First-principles data

formula  space group  theory  density of states within about 0.2 eV of the Fermi level [states/eV per atom]
Au5Cd  P-62m, No. 189  OFR2  0.277